{"compound": "substitutional P on a threefold-coordinated Si site with three Si neighbors near the Al₂O₃/Si(001) interface", "system": "0.9 Å deep in Si, interface 1, top Al₂O₃/Si(001) interface", "method": "HSE06", "remark": "one site in one model; shallow levels aren't counted", "stable charge q for E_V ≤ E_F ≤ E_C of Si [e]": 0.00}
{"compound": "gas-phase electron-impact dissociative ionization e + Ru(CO)₅ → Ru(CO)₄⁺ + CO + 2e", "method": "PBE0-D3(BJ)//ωB97X-D3(BJ)", "remark": "not checked against measurements", "thermochemical onset at 0 K [eV]": 8.92}
{"compound": "monoclinic ZrO2", "space_group": "P21/c", "system": "interstitial O, charge -1, spin 1/2, about C1 symmetry, nucleus: Zr with 8 O at 2.08 to 2.33 Å, 2.11 Å from the atom with the most spin", "method": "PBEsol on HSE06 geometries", "remark": "this charge is never the stable one; the isotropic part lacks core polarization", "anisotropic component (A∥ − A_iso)/2 of the ⁹¹Zr hyperfine tensor [MHz]": 0.30}
{"compound": "an As vacancy near the interface of Al2O3 on cation-terminated In0.5Ga0.5As(001)", "system": "1.9 Å into the In0.5Ga0.5As from interface 2, the lower cation-terminated (001) face of In0.5Ga0.5As against Al2O3, at a site bonded to 2 Ga + 2 In", "method": "TASK", "remark": "one site in one model; shallow levels aren't counted; includes a wider rearrangement of the stack", "q(E_F = E_VBM), In₀.₅Ga₀.₅As [e]": 1, "stable charge state at the CBM of In₀.₅Ga₀.₅As [e]": -1}
{"compound": "H-covered Ge(001)-2×1", "system": "reaction H* + H* → H2(g) (recombinative desorption) at the two atoms of one dimer (Ge-H and Ge-H), 2.56 nm² cell", "method": "HSE06-D3(BJ)//r²SCAN+rVV10", "remark": "not checked against measurements", "net reaction energy to the desorbed, separated products [eV]": 1.40, "energy of reaction to the adsorbed products (desorption not included) [eV]": 1.32, "desorption energy of the gaseous product [eV]": 0.08}
{"compound": "H-covered Si(001)-2×1, with one P atom just under the site", "system": "reaction GeH4(g) + H* → GeH3* + H2(g) (exchange with a surface group; the molecule's Ge atom gives one of its own H atoms to the leaving group, and takes the surface's) at a surface Si atom, 2.36 nm² simulation cell", "method": "rev-vdW-DF2//r²SCAN+rVV10", "remark": "not checked against measurements; other bonds change too; the product isn't quite the equation's", "reaction energy with both reactants and products at infinite separation [eV]": 0.82, "energy of reaction from isolated reactants to adsorbed products, before any product desorbs [eV]": 0.78, "desorption energy of the gaseous product [eV]": 0.04}
{"compound": "a shorted capacitor of wurtzite ZnO (0001) between Ir(111) electrodes", "system": "8 cation planes thick, fcc Ir strained to fit the film, abrupt single-domain model", "method": "LDA on r²SCAN+rVV10 geometries", "remark": "not checked against measurements; carriers spilled into the film in r2SCAN+rVV10, so barriers and fields reflect a pinned band edge, not the interface", "out-of-plane internal field E_int in the film (positive if parallel to the polarization) [MV/cm]": 4.4}
{"compound": "Rh atom inserted into amorphous HfSiO₄", "system": "charge -1, Fermi level at the gap centre, ⟨lowest-energy site⟩ averaged over the simulation cells", "method": "HSE06 on r²SCAN geometries", "remark": "not checked against measurements; a learned potential made the glass", "solution energy relative to a free Rh atom [eV]": -1.18}
{"compound": "Cu(100) at zero adsorbate coverage", "system": "etch step SF6(g) → 2 F (each on 2 Cu) + SF4 (on 1 Cu), where the SF4 is held only through its F, with no bond from its S to the surface (SF6 breaking its S-F bond), in-plane supercell area: 1.01 nm2", "method": "transition-state theory on r²SCAN+rVV10", "remark": "not checked against measurements; a structure isn't fully relaxed", "log10 of the reaction rate per free site (s⁻¹) from the gas at 1 Torr and 25 °C": 3.2, "log10 of the reaction rate per free site (s⁻¹) from the gas at 1 Torr and 250 °C": 3.7, "log10 of the reaction rate per free site (s⁻¹) from the gas at 1 Torr and 600 °C": 4.2, "log10 of the unimolecular rate constant in s⁻¹ at 25 °C, adsorbed state to transition state": 9.5, "log10 of the unimolecular rate constant in s⁻¹ at 250 °C, adsorbed state to transition state": 11.5}
{"compound": "solid Mo(C4H6F3O)4O (C4H6F3O has SMILES CC(C)([O-])C(F)(F)F)", "system": "molecular crystal, space group P-1, hypothetical packing copied from the W analogue", "method": "PBE0-D4//rev-vdW-DF2", "remark": "the same calculation in rev-vdW-DF2 missed its lab check on differences between like compounds; melting and decomposition are ignored; this method overstates metal-organics' vapor pressures, on average over tenfold; a very soft mode may overstate the entropy and pressure", "log10 of the vapor pressure in Pa at 25 °C": 1.0, "log10 of the vapor pressure in Pa at 75 °C": 3.3, "log10 of the vapor pressure in Pa at 125 °C": 5.1, "log10 of the vapor pressure in Pa at 175 °C": 6.5, "T_sub(P_vap = 1 Torr) [K]": 321}
{"compound": "a-Ta₃N₅", "system": "reaction Ta-N + H2O → Ta-OH + H-N of one molecule with one Ta-N bond, minimum over the sampled bonds of this type", "method": "r²SCAN on r²SCAN+rVV10 geometries", "remark": "barely checked against measurements; a learned potential made the glass; probably about 0.2 eV too low, to judge by coupled cluster on molecules; the search is unsure in glasses with a metal; the molecule may have easier ways to react; the attacked bond doesn't fully break", "reaction barrier measured from the free molecule and the empty glass [eV]": -0.14}
{"compound": "an O vacancy near the interface of amorphous HfO2 on amorphous InGaZnO4", "system": "3.3 Å into the amorphous HfO2 from interface 2, at a site bonded to 4 Hf", "method": "TASK", "remark": "one site in one model; shallow levels aren't counted; a lower structure may be missing", "stable charge q between the valence and conduction band edges of a-InGaZnO₄ [e]": 2}
{"compound": "adsorbate-free Co (0001) facet", "system": "surface Co atom (bonded to H and 9 Co, and to Si of the adsorbate; 0.1 Å above the adsorbate-free surface's top heavy atom) beside reacted SiHMe3 (split into C3H9Si (on Co) and H (on Co)), adsorbed at a surface density of 1.19 × 10¹⁴ per cm²", "method": "PBEsol ΔSCF on r²SCAN+rVV10 geometries", "remark": "its lab check passed, but had no case like this; other products may be lower; about the mean of a spin-split line", "Co 2p3/2 binding energy shift relative to the substrate peak [eV]": -0.20}
{"compound": "diamond cubic elemental silicon", "system": "interstitial tantalum atom, charge +2, spin 3/2, about Td symmetry, nucleus: Si with 4 Si at 2.35 to 2.36 Å, 4.54 Å from the atom with the most spin, mean of 12 alike", "method": "DD-PBE0 on HSE06 geometries", "remark": "sensitive to the k-mesh; the isotropic part lacks core polarization", "²⁹Si isotropic hyperfine coupling constant [MHz]": -2.85, "b(²⁹Si) (A∥ = a + 2b) [MHz]": 0.14}
{"compound": "sublimation of In₂I₆", "system": "hypothetical P21/c molecular crystal with 2 formula units in the primitive cell, packing taken from the Ga analog", "method": "r²SCAN-D4//rev-vdW-DF2", "remark": "the same calculation in rev-vdW-DF2 missed its lab check on differences between like compounds; the real compound may be bridged, and far less volatile", "static-lattice sublimation energy [kJ/mol]": 104.1, "enthalpy of sublimation at 298 K [kJ/mol]": 99.1, "D4 dispersion contribution to the static sublimation energy [kJ/mol]": 65.7}
{"compound": "monoclinic (P21/c) ZrO2 with N on 1.56% of the anion sites and F on 1.56% of the anion sites", "system": "fully relaxed Zr₃₂O₆₂NF supercell", "method": "PBEsol", "average clamped static dielectric constant": 20.4, "smallest principal component of the clamped static dielectric tensor": 16.9, "intermediate principal value of the clamped static dielectric tensor": 21.4, "ε_max^S (static, largest principal value)": 23.0}